Computed values

DFT (PBE) gives the (100) surface of La2Ir (I4/mcm) a work function Φ of 2.4 eV.
r2SCAN+rVV10 gives a (100)-oriented surface of La4Sn (I4/m, tetragonal) a work function Φ of 2.7 eV.
DFT (r2SCAN) gives a (10-10)-oriented surface of Li2Pt (P6/mmm, hexagonal) a work function Φ of 2.7 eV.
DFT (r2SCAN) predicts that a (10-17)-oriented surface of LaThN2 (R-3m, rhombohedral) has a work function Φ of 2.2 eV.
DFT (r2SCAN) gives a (001)-oriented surface of LiBaPt (Pnma, orthorhombic) a work function Φ of 2.2 eV.
r2SCAN+rVV10 gives a (310)-oriented surface of La4Lu (I4/m, tetragonal) a work function Φ of 2.9 eV.
DFT (PBE) predicts that a (001)-oriented surface of CsTc2P2 (I4/mmm, tetragonal) has a work function Φ of 1.2 eV.
DFT (PBE) gives a (311)-oriented surface of fcc scandium a work function Φ of 3.2 eV. As measured, Sc (phase not stated) has a work function of 3.5 eV (polycrystal, preferred literature value).
DFT (PBE) predicts that a (11-20)-oriented surface of lanthanum metal (La) (P6/mmm, hexagonal) has a work function Φ of 3.1 eV. In experiments on La (A3 (hexagonal), P63/mmc), the work function is 3.3 eV (thermionic emission).
DFT (PBE) gives a (110)-oriented surface of La2Fe (P4_2/mnm, tetragonal) (spin-paired calculation) a work function Φ of 2.6 eV.
DFT (r2SCAN) gives the (10-12) surface of LaPdGe (P63/mmc) a work function Φ of 3.8 eV.
r2SCAN+rVV10 predicts that a (110)-oriented surface of LaIr (P4/mmm, tetragonal) has a work function Φ of 3.1 eV.
DFT (PBE) predicts that a (112)-oriented surface of NbRh3 (I4/mmm, tetragonal) has a work function Φ of 4.8 eV.
DFT (r2SCAN) gives the (100) surface of ZrAs (Fm-3m) a work function Φ of 3.8 eV.
DFT (PBE) predicts that a (001)-oriented surface of PtBe (P4/mmm, tetragonal) has a work function Φ of 4.4 eV.
DFT (r2SCAN) predicts that the (111) surface of TiRh3 (Pm-3m) has a work function Φ of 4.6 eV.